When a single Mo adatom on the Cu(111) surface whose outermost layer is one-quarter Ti is calculated with r2SCAN+rVV10 in VASP (remark: not checked against measurements; the program warned about an electronic state; the added element's arrangement is assumed), the hopping diffusion barrier in the easiest direction is 0.314 eV.